Simulation summary

Within PET-OMat-S+D3(BJ) (machine-learned potential), Cd2PI [R3m] (+0.75% biaxial strain in the (0001) plane) is found to have a lowest ω_opt(Γ) (< 0 if imaginary) of 33.28 cm-1. Within MACE-MPA-0 (machine-learned potential), MgVO3 [Cmcm] is found to have a lowest ω_opt(Γ) (< 0 if imaginary) of 98.88 cm-1. A 2D slab of ordered W0.5Mo0.5Te2 (biaxially strained in plane by +1.6%) was studied in r2SCAN, where its lowest ω_opt(Γ) (< 0 if imaginary) equals 71.93 cm-1. Li2AgAl [F-43m] was studied in PBEsol, where its lowest ω_opt(Γ) (< 0 if imaginary) equals 181.3 cm-1. Within PET-OMat-S (machine-learned potential), NiCr2O4 (nickel chromite) [Imma, no. 74] (remark: doubtful) is found to have a lowest ω_opt(Γ) (< 0 if imaginary) of 182.9 cm-1. K4SbTaO6 [P3, no. 143] (-3% strain applied along the [0001] axis) was studied in PBE, where its lowest ω_opt(Γ) (< 0 if imaginary) equals 60.23 cm-1. Within PBE, a 2D slab of HfSe2 (hafnium diselenide) (uniaxial strain ε_yy = +0.8%, y in-plane and ⊥ shortest lattice vector) is found to have a lowest ω_opt(Γ) (< 0 if imaginary) of 89.57 cm-1. ordered SnS1.25Se0.25Te0.5 [Cm, no. 8] was studied in PET-OMAD-S (machine-learned potential), where its lowest ω_opt(Γ) (< 0 if imaginary) equals 50.19 cm-1. In3GaTeSe3 [P3m1] was studied in PET-MAD-S 1.6+D3(BJ) (machine-learned potential), where its lowest ω_opt(Γ) (< 0 if imaginary) equals 17.71 cm-1. Within MACE-MPA-0+D3(BJ) (machine-learned potential), ZrGeO4 (zirconium germanate) [I-4m2, no. 119] is found to have a lowest ω_opt(Γ) (< 0 if imaginary) of 136.9 cm-1. Within PET-OMAD-S+D3(BJ) (machine-learned potential), ScN (scandium nitride) [P6_3mc, no. 186] (with the lattice vectors of InN) is found to have a lowest ω_opt(Γ) (< 0 if imaginary) of 179.1 cm-1. Within SevenNet-l3i5 (machine-learned potential), Pb2TiSnO6 [I4mm, no. 107] is found to have a lowest ω_opt(Γ) (< 0 if imaginary) of -63.45 cm-1. Y2BiO2 [I4/mmm, no. 139] ((001)-plane biaxial strain: -0.75%) was studied in PBEsol, where its lowest ω_opt(Γ) (< 0 if imaginary) equals 64.18 cm-1. Within PBEsol, a 2D slab of SnSe2 (tin diselenide) is found to have a lowest ω_opt(Γ) (< 0 if imaginary) of 109.7 cm-1. Within EAM (force field), TaNiAl2 [I-4m2, no. 119] (remark: doubtful: it relaxed to a cell whose proportions differ from the given one's by over 8%) is found to have a lowest ω_opt(Γ) (< 0 if imaginary) of 126.5 cm-1. corundum-type indium oxide ([1-100], [0001] shear strain component = +1.5%) was studied in PBEsol, where its lowest ω_opt(Γ) (< 0 if imaginary) equals 121.5 cm-1. CdI2-type MgI2 [P-3m1] was studied in PBE+D3(BJ), where its lowest ω_opt(Γ) (< 0 if imaginary) equals 66.67 cm-1. Within PBEsol, ordered In0.5Sc0.5N [P3m1, no. 156] is found to have a lowest ω_opt(Γ) (< 0 if imaginary) of 121.6 cm-1 and a direction-averaged optical dielectric constant of 6.921. RuCuZn4 [P6/mmm, no. 191] was studied in SevenNet-0 (machine-learned potential), where its lowest ω_opt(Γ) (< 0 if imaginary) equals -48.49 cm-1. wurtzite cadmium sulfide [P6_3mc, no. 186] was studied in optB88-vdW, where its lowest ω_opt(Γ) (< 0 if imaginary) equals 38.67 cm-1. tetragonal perovskite lead titanate ((001)-plane biaxial strain: -1.6%) was studied in PBE (remark: doubtful: it relaxed to a cell whose proportions differ from the given one's by over 8%), where its lowest ω_opt(Γ) (< 0 if imaginary) equals 96.96 cm-1. Within r2SCAN, B2 ScAl [Pm-3m, no. 221] ((001)-plane biaxial strain: -1.2%) (remark: doubtful: differences from other cells or methods may come from unequal k-meshes, smearings or other settings) is found to have a lowest ω_opt(Γ) (< 0 if imaginary) of 295.9 cm-1. Within PBE+D3(BJ), ordered In0.25Ga0.75Te [P3m1, no. 156] is found to have a lowest ω_opt(Γ) (< 0 if imaginary) of 19.68 cm-1. Within PBE, rock-salt barium telluride (-2.4% strain applied along the [001] axis) is found to have a lowest ω_opt(Γ) (< 0 if imaginary) of 84.47 cm-1, a direction-averaged optical dielectric constant of 6.059 and a long-wavelength refractive index n_∞ averaged over polarisation directions of 2.462. Experimentally, unstrained BaTe (cubic, Fm-3m) has a refractive index of 2.44 (at 589 nm, 298 K). Experimentally, unstrained BaTe (rock-salt, Fm-3m) has an electronic permittivity of 5.66.